Calculated properties

SnSSe, two-dimensional (2D) nanosheet, on the lattice of WSSe; PBEsol; density of states N(E) averaged over approximately E_F ± 0.2 eV: 0.628 states/eV per atom
V2CO in R-3m; LAK; density of states N(E) averaged over approximately E_F ± 0.2 eV: 0.462 states/eV per atom; mean Fermi speed: 4.279 10⁵ m/s
beta-brass (ZnCu); PBEsol; density of states N(E) averaged over approximately E_F ± 0.2 eV: 0.247 states/eV per atom; mean Fermi speed: 12.85 10⁵ m/s
hexagonal ordered PdSe0.5Te0.5 in P-6m2, +2% biaxial strain in the (0001) plane, other dimensions held; PBE; density of states N(E) averaged over approximately E_F ± 0.2 eV: 0.585 states/eV per atom; energy difference ΔE with respect to the unstrained lattice: 11.21 meV atom⁻¹; mean biaxial stress (tension positive): 4.175 GPa
orthorhombic intermetallic PtNi5 in Cmmm, -2% uniaxial strain along [001]; BLYP; density of states N(E) averaged over approximately E_F ± 0.2 eV: 1.613 states/eV per atom; near-E_F spin polarization: -76.33 %; maximum local spin moment: 0.679 Bohr magnetons
L12 LuAl3 in Pm-3m; r2SCAN; density of states N(E) averaged over approximately E_F ± 0.2 eV: 0.308 states/eV per atom
hexagonal tantalum vanadium nitride Ta4VN5 in P-6m2; r2SCAN; density of states N(E) averaged over approximately E_F ± 0.2 eV: 0.048 states/eV per atom
tetragonal Ca2SbVO6 in I4/m; PBE; density of states N(E) averaged over approximately E_F ± 0.2 eV: 0.477 states/eV per atom; near-E_F spin polarization: 99.78 %; maximum local spin moment: 1.449 Bohr magnetons
hexagonal tungsten nitride WN in P63mc, +1% biaxial strain in the (0001) plane; r2SCAN; density of states N(E) averaged over approximately E_F ± 0.2 eV: 0.695 states/eV per atom; mean Fermi speed: 3.896 10⁵ m/s; energy difference ΔE with respect to the unstrained lattice: 3.214 meV atom⁻¹; mean biaxial stress (tension positive): 4.408 GPa
rhombohedral TiHfCN in R3m, +2.25% shear strain between [1-100] and [0001]; PBEsol; density of states N(E) averaged over approximately E_F ± 0.2 eV: 0.295 states/eV per atom; mean Fermi speed: 6.691 10⁵ m/s; energy difference ΔE with respect to the unstrained lattice: 3.584 meV atom⁻¹; shearing stress: 4.720 GPa
AuAg in R-3m; r2SCAN; density of states N(E) averaged over approximately E_F ± 0.2 eV: 0.276 states/eV per atom; mean Fermi speed: 13.78 10⁵ m/s
tetragonal CeCu2SiGe in I4mm, +1.6% biaxial strain in the (100) plane; LDA (remark: doubtful); density of states N(E) averaged over approximately E_F ± 0.2 eV: 1.189 states/eV per atom; near-E_F spin polarization: 62.79 %